{"compound": "Cl2 adsorbed at the bare (110) facet of RuAl", "system": "coverage 1.00 per nm², reacted: split into 2 × Cl (on Al and Ru), 1 Cl-Cl bond opened", "method": "rev-vdW-DF2", "shortest bond from adsorbate Cl to surface Ru [Å]": 2.48}
{"compound": "WCl6 adsorbed on bare Ru(0001)", "system": "coverage 0.99 per nm², intact", "method": "vdW-DF2", "remark": "at best metastable, as a reacted form is lower in r2SCAN+rVV10", "shortest bond from adsorbate Cl to surface Ru [Å]": 2.49}